Compound  Space group  Case  Theory  Remark  Result
Si(100)-(2×1), with one F on each dimer atom  -  etch step (*Si)SiF3 + H2O(g) → *SiH + SiF3(OH)(g) (H2O breaking the last Si-Si back bond; once the site has reacted with 2 F2), 1.18 nm² cell  RPBE//r²SCAN+rVV10  not checked against measurements  energy of adsorption before reaction (negative = favourable) 0.12 eV
CHOH adsorbed on the Al-terminated Al<sub>3</sub>Ti(110) surface  -  -  r²SCAN+rVV10//rev-vdW-DF2  the same calculation in rev-vdW-DF2 missed its lab check  ΔE<sub>form</sub> with CH<sub>4</sub>, H<sub>2</sub>O and H<sub>2</sub> gases as the energy reference 1.98 eV
Ba-doped m-ZrO<sub>2</sub> (P21/c), 3.12 cat% Ba, with 1.56% compensating O vacancies  -  ε<sub>xx</sub> = ε<sub>yy</sub> = -1% referred to the polar phase's (001) plane, this phase's own lowest-energy orientation, one SQS realization, Zr<sub>31</sub>BaO<sub>63</sub>  r²SCAN+rVV10  -  Ba effective coordination number 5.8; average bond distance of Ba to its bonded neighbors 2.551 Å; Zr effective coordination number 6.6; average bond distance of Zr to its bonded neighbors 2.130 Å; O effective coordination number 3.3; average bond distance of O to its bonded neighbors 2.131 Å
reduced-density amorphous InGaZnO<sub>4</sub> (ρ = 4.75 g cm⁻³)  -  In atom (bonded to 5 O; 3.94 Å from the defect) at interstitial H (charge -1; as H on metal; nearest metals Ga at 1.6 Å, Zn at 2.1 Å, Ga at 3.2 Å, Zn at 3.4 Å and In at 3.7 Å)  LAK on r²SCAN geometries  such values missed their lab check, which had only other elements; a learned potential made the glass; usually not the lowest form at this charge  ¹¹⁵In quadrupolar coupling constant C_Q 182 MHz
gas-phase dissociative electron attachment e⁻ + Si(CH2SiMe3)F3 → SiF3 + CH2SiMe3⁻  -  -  ωB97M-V//ωB97X-D3(BJ)  not checked against measurements  minimum energy thermochemically required for the reaction at 0 K 3.63 eV
Ta at the Ir(111)/TiN(111) coincidence interface with Ti-terminated TiN  -  1.02 nm² of interface per solute atom, surface cell ratio 16:13, relative rotation 13.9°, residual TiN strain 0.8% / 0.8%  r2SCAN meta-GGA  not checked against measurements; an idealized interface, with no sites tried inside the TiN  min E<sub>seg</sub> vs. substitutional solute in bulk Ir (E<sub>seg</sub> < 0: segregation favored) 0.20 eV
gas-phase dissociation Zr(MeCp)Me → Zr(MeCp) + CH3  -  -  r²SCAN-D4//ωB97X-D3(BJ)  not checked against measurements; a ground state's spin is unsure  bond dissociation energy at 0 K 2.86 eV
*CH<sub>2</sub>C(O)CC(CH)O → *CH<sub>2</sub>C(O)CC(C)O + *H over Mo(110)  -  -  harmonic transition-state theory on optB88-vdW//rev-vdW-DF2  the same calculation in rev-vdW-DF2 missed its lab check on barriers  lg(k<sub>fwd</sub>/s⁻¹) at 200 °C 4.8; lg(k<sub>fwd</sub>/s⁻¹) at 300 °C 6.2; lg(k<sub>fwd</sub>/s⁻¹) at 400 °C 7.2; log10 of the reverse rate constant in s⁻¹ at 300 °C, per site at unit coverages 2.5
Ni  Fm-3m  interstitial F, ferromagnetic, most stable site, F next to 4 Ni, F taken from HF with release of H2  r²SCAN on rescaled RPBE geometries  not checked against measurements; this functional tends to overestimate metals' moments  solution energy without ZPE correction 3.93 eV; energy of solution E<sub>sol</sub> corrected for zero-point vibrations using RPBE frequencies 3.89 eV
amorphous In-Ga-Zn-O (In:Ga:Zn = 10:1:1)  -  O atom (bonded to 2 In and 1 Zn; to 3 In and 1 Zn without the defect; 1.49 Å from the defect) at an O vacancy holding two H (charge +2; as one H on metal and a hydroxyl; the missing O was bonded to 3 In and 1 Zn; nearest metals In at 1.9 Å, In at 2.3 Å, Zn at 2.6 Å, In at 2.8 Å and In at 3.4 Å)  r2SCAN meta-GGA  not checked against measurements; a learned potential made the glass; without the cell's charged background, about 0.2 eV higher per unit of positive charge; with the core hole its sign may differ  ΔE<sub>B</sub>(O 1s, initial state) with respect to the pristine-film O average -0.09 eV; initial-state ΔBE(O 1s) vs. the same atom without the defect -0.26 eV
Pb at the Σ9 symmetric tilt grain boundary with [1-10] tilt axis and (221) habit plane in fcc Cu  -  area per solute atom of 0.77 nm²  DFT (PBEsol)  only its sign in r2SCAN was checked against measurements  Rice-Wang strengthening energy per solute atom (positive = strengthening, negative = embrittling), solute left at its as-cleaved site -1.65 eV
Re<sub>2</sub>Al  No. 139  vacancy-mediated Re self-diffusion jump, jump vector (0, 0, 0.34) in fractional coordinates, jump length 3.24 Å  PBEsol + a wind-force scattering model  the same calculation in r2SCAN missed its lab check; its sign is often wrong in transition metals  electron-wind coefficient K = Z*<sub>wind</sub> ρ for current along the jump (negative for a push along the electron flow) -733 micro-ohm cm
free-standing (-101) slab of monoclinic (P21/c) ZrO<sub>2</sub> with 8 cation layers  -  with 5 adsorbed H<sub>2</sub>O per face in a 35 Å² surface unit cell  r²SCAN+rVV10  not checked against measurements  bond length averaged over cation layer 1 as counted from each of the two surfaces 2.144 Å; bond length averaged over cation layer 2 as counted from each of the two surfaces 2.145 Å; bond length averaged over cation layer 3 as counted from each of the two surfaces 2.144 Å; bond length averaged over cation layer 4 as counted from each of the two surfaces 2.143 Å
reaction Al(CH3CH(CH2)CH3)(iPr-amd)* → Al(CH3CH(CH2)CH3)* + iPr-amd* on Al/Co-terminated CoAl(110)  -  iPr-amd: N,N'-diisopropylacetamidinate  harmonic transition-state theory on rev-vdW-DF2  this method missed its lab check on barriers  lg(k<sub>fwd</sub>/s⁻¹) at 200 °C 6.9; lg(k<sub>fwd</sub>/s⁻¹) at 300 °C 7.9; lg(k<sub>fwd</sub>/s⁻¹) at 400 °C 8.6; log10 of the reverse rate constant in s⁻¹ at 300 °C, per site at unit coverages 8.4
α-Ga2O3  R-3c  Nb on Ga's site, in the growth that favours it most, with chemical potentials relative to the elements of -1.88 eV for Nb and -0.17 eV for Ga  r²SCAN with HSE06 band edges  not checked against measurements  formation energy in the +2 charge state with the Fermi level at the valence band maximum -6.00 eV; defect formation energy E^f for a mid-gap Fermi level -1.37 eV
gas-phase ion-pair formation e⁻ + InMe2(CF3) → InMe2⁺ + CF3⁻ + e⁻  -  -  PBE0-D3(BJ)//ωB97X-D3(BJ)  not checked against measurements  minimum energy thermochemically required for the reaction at 0 K 6.94 eV
monoclinic hafnia  -  C-for-O substitution (C<sub>O</sub>), O site type: 3 × Hf at mean 2.08 Å, spin polarization 1 μB at q = +5 and 0 μB at q = +4  r2SCAN meta-GGA  it has rearranged away from the named sites; one charge is never the lowest (negative U)  mass-weighted lattice relaxation ΔQ between the +5 and +4 charge states 12.03 amu^½ Å; maximum atomic displacement between charge states +5 and +4 2.39 Å
H loss from cyclo[C(CH<sub>3</sub>)CH<sub>2</sub>CH<sub>2</sub>CH<sub>2</sub>CH]* to the surface, giving cyclo[C(CH<sub>3</sub>)CH<sub>2</sub>CH<sub>2</sub>CHCH]* + H*, on Al/Sc-terminated Al<sub>3</sub>Sc(111)  -  -  RPBE//rev-vdW-DF2  the reactant is unbound in this method, so this means little  energy barrier for the surface reaction from the adsorbed initial state 1.10 eV
gas-phase dissociative ionization e⁻ + C3H8 → iPr⁺ + H + 2 e⁻  -  parent molecule: propane  B2GP-PLYP-D3(BJ)//ωB97X-D3(BJ)  this method's mean absolute error is over its lab check's limit  minimum energy thermochemically required for the reaction at 0 K 11.39 eV
clean Pt(111) surface  -  one impact of a neutral 14.3 eV Xe atom, θ<sub>i</sub> = 45° from the normal, impact parameters b<sub>1</sub> = 1.59 Å and b<sub>2</sub> = 1.69 Å (both top-layer Pt), T<sub>s</sub> = 0 K, at F<sub>max</sub> on the projectile  r²SCAN+rVV10 on r²SCAN geometries  not checked against measurements; one trajectory, not a mean  PE vs. resting slab + distant projectile 4.16 eV
gallium(III) nitride  No. 186  Zr solute atom at an Ga lattice site near the I2 SF on (0001), in the q = +1 charge state  HSE06 on r²SCAN geometries  not checked against measurements  dopant segregation energy at the site closest to the fault plane, taken from the side of the polar fault with the lower dopant energy, negative values meaning segregation is favored 0.228 eV; minimum segregation energy over sites near the planar fault, for the side of the polar fault on which the defect has the lower energy, negative if bound to the fault 0.002 eV
SiH2(NEt2)2 adsorbed on fluorinated wurtzite ZnO(10-10), with 11.9 F per nm²  -  coverage 0.50 per nm², intact  r²SCAN+rVV10  the surface is metastable, as it has a lower form; a bond of the surface opens  Bader charge on the adsorbate (net, positive for electron loss) 0.24 e; vacuum-level change caused by the adsorbate -1.26 eV
aqueous cleavage of the Si-F bond of Si(OSiH3)(OH)2-F (a cluster model of fluorinated SiO2) by water  -  associative mechanism, in pure water, 3 extra water molecules treated explicitly  ωB97M-V/SMD//B3LYP-D4  this method missed its lab check  Gibbs free energy barrier at 25 °C (largest rise from the reactants or any preceding minimum) 73.0 kJ mol⁻¹; log10 k (Eyring, per bond, k in s⁻¹, 25 °C, pure water) 0.0
aqueous conversion of [Cu(NCS)(H2O)5]⁺ (octahedral, doublet, ligand bound by 1 N) to [Cu(NCS)(H2O)4]⁺ (square pyramidal, doublet, ligand bound by 1 N)  -  balanced by liquid water; ligand, in any protonation state: thiocyanate  ωB97M-V/SMD//B3LYP-D4 with no outer waters  not checked against measurements  standard free energy change ΔG° at 25 °C 4.3 kJ mol⁻¹